With r2SCAN-D4//ωB97X-D3(BJ), we obtain for the gas-phase ion-pair formation e⁻ + GeMe2I → GeMeI⁺ + CH3⁻ + e⁻ (remark: not checked against measurements) a thermochemical reaction threshold ΔE(0 K) of 10.13 eV.

Calculations on the gas-phase dissociative ionization e⁻ + InH(NMe2)2 → InH(NMe2) + NMe2⁺ + 2 e⁻ with PBE0-D3(BJ)//ωB97X-D3(BJ) (remark: not checked against measurements; a ground state's spin is unsure; the ion is taken intact, though it has a lower isomer) yield a thermochemical reaction threshold ΔE(0 K) of 11.02 eV.

Calculations on gas-phase NCO⁺ formation via e⁻ + Ti(NCO)4 → Ti(NCO)3 + NCO⁺ + 2e⁻ with ωB97M-V//ωB97X-D3(BJ) (remark: not checked against measurements) yield a thermochemical reaction threshold ΔE(0 K) of 15.56 eV.

With ωB97M-V//ωB97X-D3(BJ), we obtain for the gas-phase dissociative ionization e⁻ + SiEtCl3 → SiEtCl2 + Cl⁺ + 2 e⁻ (remark: not checked against measurements) a thermochemical reaction threshold ΔE(0 K) of 17.87 eV.

Calculations on the gas-phase dissociative electron attachment e⁻ + BCl3(py) → BCl2(py)⁻ + Cl (py: pyridine) with PBE0-D3(BJ)//ωB97X-D3(BJ) (remark: not checked against measurements) yield a thermochemical reaction threshold ΔE(0 K) of 2.82 eV.

Calculations on the gas-phase ion-pair formation e⁻ + La(vinyl)Cl2 → La(vinyl)Cl⁺ + Cl⁻ + e⁻ with PBE0-D3(BJ)//ωB97X-D3(BJ) (remark: not checked against measurements) yield a thermochemical reaction threshold ΔE(0 K) of 7.14 eV.

Calculations on the gas-phase dissociative electron attachment e⁻ + MoF5(SMe) → MoF5 + SMe⁻ with r2SCAN-D4//ωB97X-D3(BJ) (remark: not checked against measurements) yield a thermochemical reaction threshold ΔE(0 K) of 0.04 eV.

With ωB97M-V//ωB97X-D3(BJ), we obtain for the gas-phase dissociative ionization e⁻ + Hf(vinyl)4 → Hf(vinyl)3⁺ + C2H3 + 2 e⁻ (remark: not checked against measurements) a thermochemical reaction threshold ΔE(0 K) of 9.34 eV.

With ωB97M-V//ωB97X-D3(BJ), we obtain for the dissociative attachment of a free electron to SbH2Br (gas phase, products SbH2⁻ and Br) (remark: not checked against measurements) a thermochemical reaction threshold ΔE(0 K) of 1.28 eV.

With ωB97M-V//ωB97X-D3(BJ), we obtain for the gas-phase dissociative electron attachment e⁻ + AlCl2(StBu) → AlCl(StBu) + Cl⁻ (remark: not checked against measurements) a thermochemical reaction threshold ΔE(0 K) of 1.49 eV.

Calculations on the gas-phase ion-pair formation e⁻ + Mo(CO)4(NMe3) → Mo(CO)3(NMe3)⁻ + CO⁺ + e⁻ with r2SCAN-D4//ωB97X-D3(BJ) (remark: not checked against measurements) yield a thermochemical reaction threshold ΔE(0 K) of 14.71 eV.

Calculations on the gas-phase ion-pair formation e⁻ + SiH(NHtBu) → Si(NHtBu)⁺ + H⁻ + e⁻ with PBE0-D3(BJ)//ωB97X-D3(BJ) (remark: not checked against measurements) yield a thermochemical reaction threshold ΔE(0 K) of 8.77 eV.

With PBE0-D3(BJ)//ωB97X-D3(BJ), we obtain for the gas-phase ion-pair formation e⁻ + PhCOOH → C7H5O2⁺ (SMILES [O]C(=O)c1ccccc1) (rearranged) + H⁻ + e⁻ (parent molecule: benzoic acid) (remark: not checked against measurements) a thermochemical reaction threshold ΔE(0 K) of 11.43 eV.

With B2GP-PLYP-D3(BJ)//ωB97X-D3(BJ), we obtain for the gas-phase dissociative electron attachment e⁻ + RuCp2 → RuCp⁻ + Cp (remark: not checked against measurements; a ground state's spin is unsure) a thermochemical reaction threshold ΔE(0 K) of 5.90 eV.

With B2GP-PLYP-D3(BJ)//ωB97X-D3(BJ), we obtain for the gas-phase dissociative ionization e⁻ + Si(NMe2)2(NEtMe) → Si(NMe2)2 + NEtMe⁺ (rearranged) + 2 e⁻ (remark: not checked against measurements) a thermochemical reaction threshold ΔE(0 K) of 7.17 eV.

Calculations on the gas-phase dissociative ionization e⁻ + CF2=CFCH=CH2 → CH2CHCCF2 + F⁺ + 2 e⁻ (parent molecule: 1,1,2-trifluoro-1,3-butadiene) with PBE0-D3(BJ)//ωB97X-D3(BJ) yield a thermochemical reaction threshold ΔE(0 K) of 22.14 eV.

Calculations on the gas-phase ion-pair dissociation e⁻ + GeOBr2 → GeOBr⁺ (rearranged) + Br⁻ + e⁻ with r2SCAN-D4//ωB97X-D3(BJ) (remark: not checked against measurements) yield a thermochemical reaction threshold ΔE(0 K) of 8.56 eV.

Calculations on the gas-phase electron-impact dissociative ionization e + AgCl(CO) → Ag(CO)⁺ + Cl + 2e with B2GP-PLYP-D3(BJ)//ωB97X-D3(BJ) (remark: not checked against measurements) yield a thermochemical reaction threshold ΔE(0 K) of 10.70 eV.

With PBE0-D3(BJ)//ωB97X-D3(BJ), we obtain for the gas-phase ion-pair formation e⁻ + W(CO)4(SMe2) → W(CO)4⁻ + Me2S⁺ + e⁻ (remark: not checked against measurements) a thermochemical reaction threshold ΔE(0 K) of 8.18 eV.

Calculations on the gas-phase dissociative ionization e⁻ + PH2(OiPr) → PH(OiPr) + H⁺ + 2 e⁻ with B2GP-PLYP-D3(BJ)//ωB97X-D3(BJ) (remark: not checked against measurements) yield a thermochemical reaction threshold ΔE(0 K) of 16.74 eV.

Calculations on the dissociative attachment of a free electron to SnOI (gas phase, products SnI⁻ and O) with PBE0-D3(BJ)//ωB97X-D3(BJ) (remark: not checked against measurements) yield a thermochemical reaction threshold ΔE(0 K) of 1.80 eV.

Calculations on Cl⁻ formation from gaseous MoOCl3 by electron-induced ion-pair dissociation, leaving MoOCl2⁺ with CCSD(T)//ωB97X-D3(BJ) (remark: not checked against measurements; some of this molecule's thresholds have a large triples correction) yield a thermochemical reaction threshold ΔE(0 K) of 8.96 eV.

Calculations on the gas-phase ion-pair formation e⁻ + SnH2(NCMe) → SnH(NCMe)⁺ + H⁻ + e⁻ (NCMe: acetonitrile) with CCSD(T)//ωB97X-D3(BJ) (remark: not checked against measurements) yield a thermochemical reaction threshold ΔE(0 K) of 7.86 eV.

Calculations on the gas-phase ion-pair formation e⁻ + MoO2Cl(OH) → MoO2Cl⁺ + OH⁻ + e⁻ with B2GP-PLYP-D3(BJ)//ωB97X-D3(BJ) (remark: not checked against measurements) yield a thermochemical reaction threshold ΔE(0 K) of 12.01 eV.